Simulation summary

r²SCAN+rVV10 run on amorphous GePTe (atomic ratio Ge:P:Te = 18:7:75) (remark: a learned potential made the glass; this method failed its lab check; its conductivities tend to be low) finished: thermal conductivity (Allen-Feldman, 100 K) = 0.121 W/(m·K), thermal conductivity (Allen-Feldman, 150 K) = 0.125 W/(m·K), thermal conductivity (Allen-Feldman, 200 K) = 0.126 W/(m·K), thermal conductivity (Allen-Feldman, 250 K) = 0.127 W/(m·K), thermal conductivity (Allen-Feldman, 400 K) = 0.128 W/(m·K), thermal conductivity (Allen-Feldman, 500 K) = 0.128 W/(m·K)
r²SCAN+rVV10 run on amorphous GaGeS (atomic ratio Ga:Ge:S = 16:50:34) (remark: a learned potential made the glass; this method failed its lab check; its conductivities tend to be low) finished: thermal conductivity (Allen-Feldman, 600 K) = 0.327 W/(m·K)
r²SCAN+rVV10 run on amorphous Si12.7Al12.4Hf10.3O64.6 (remark: a learned potential made the glass; this method failed its lab check; its conductivities tend to be low) finished: thermal conductivity (Allen-Feldman, 600 K) = 0.959 W/(m·K)
r²SCAN+rVV10 run on amorphous AsTeSe (atomic ratio As:Te:Se = 19:34:47) (remark: a learned potential made the glass; this method failed its lab check; its conductivities tend to be low) finished: thermal conductivity (Allen-Feldman, 100 K) = 0.128 W/(m·K), thermal conductivity (Allen-Feldman, 150 K) = 0.133 W/(m·K), thermal conductivity (Allen-Feldman, 200 K) = 0.135 W/(m·K), thermal conductivity (Allen-Feldman, 250 K) = 0.136 W/(m·K), thermal conductivity (Allen-Feldman, 400 K) = 0.137 W/(m·K), thermal conductivity (Allen-Feldman, 500 K) = 0.138 W/(m·K)
r²SCAN+rVV10 run on amorphous Ge32As13Se55 (remark: a learned potential made the glass; this method failed its lab check; its conductivities tend to be low) finished: thermal conductivity (Allen-Feldman, 600 K) = 0.164 W/(m·K)
r²SCAN+rVV10 run on amorphous Zr22Si8Ba4.9O65 (remark: a learned potential made the glass; this method failed its lab check; its conductivities tend to be low) finished: thermal conductivity (Allen-Feldman, 100 K) = 0.380 W/(m·K), thermal conductivity (Allen-Feldman, 150 K) = 0.522 W/(m·K), thermal conductivity (Allen-Feldman, 200 K) = 0.622 W/(m·K), thermal conductivity (Allen-Feldman, 250 K) = 0.694 W/(m·K), thermal conductivity (Allen-Feldman, 400 K) = 0.808 W/(m·K), thermal conductivity (Allen-Feldman, 500 K) = 0.844 W/(m·K)
r²SCAN+rVV10 run on amorphous Al20.2Hf16.5O63.3 (remark: a learned potential made the glass; this method failed its lab check; its conductivities tend to be low) finished: thermal conductivity (Allen-Feldman, 600 K) = 1.13 W/(m·K)
r²SCAN+rVV10 run on amorphous Ge27S50Te23 (remark: a learned potential made the glass; this method failed its lab check; its conductivities tend to be low) finished: thermal conductivity (Allen-Feldman, 600 K) = 0.159 W/(m·K)
r²SCAN+rVV10 run on amorphous PTeSe (atomic ratio P:Te:Se = 5:52:43) (remark: a learned potential made the glass; this method failed its lab check; its conductivities tend to be low) finished: thermal conductivity (Allen-Feldman, 100 K) = 0.130 W/(m·K), thermal conductivity (Allen-Feldman, 150 K) = 0.134 W/(m·K), thermal conductivity (Allen-Feldman, 200 K) = 0.136 W/(m·K), thermal conductivity (Allen-Feldman, 250 K) = 0.137 W/(m·K), thermal conductivity (Allen-Feldman, 400 K) = 0.137 W/(m·K), thermal conductivity (Allen-Feldman, 500 K) = 0.138 W/(m·K)
r²SCAN+rVV10 run on amorphous N38H30B17Si15 at 1.950 g/cm³ (remark: a learned potential made the glass; this method failed its lab check; its conductivities tend to be low) finished: thermal conductivity (Allen-Feldman, 600 K) = 0.985 W/(m·K)
r²SCAN+rVV10 run on amorphous Hf20.9Mg18.6O60.5 (remark: a learned potential made the glass; this method failed its lab check; its conductivities tend to be low) finished: thermal conductivity (Allen-Feldman, 100 K) = 0.398 W/(m·K), thermal conductivity (Allen-Feldman, 150 K) = 0.579 W/(m·K), thermal conductivity (Allen-Feldman, 200 K) = 0.716 W/(m·K), thermal conductivity (Allen-Feldman, 250 K) = 0.814 W/(m·K), thermal conductivity (Allen-Feldman, 400 K) = 0.968 W/(m·K), thermal conductivity (Allen-Feldman, 500 K) = 1.01 W/(m·K)
r²SCAN+rVV10 run on amorphous GeAsTe (atomic ratio Ge:As:Te = 24:36:40) (remark: a learned potential made the glass; this method failed its lab check; its conductivities tend to be low) finished: thermal conductivity (Allen-Feldman, 100 K) = 0.130 W/(m·K), thermal conductivity (Allen-Feldman, 150 K) = 0.136 W/(m·K), thermal conductivity (Allen-Feldman, 200 K) = 0.139 W/(m·K), thermal conductivity (Allen-Feldman, 250 K) = 0.140 W/(m·K), thermal conductivity (Allen-Feldman, 400 K) = 0.142 W/(m·K), thermal conductivity (Allen-Feldman, 500 K) = 0.142 W/(m·K)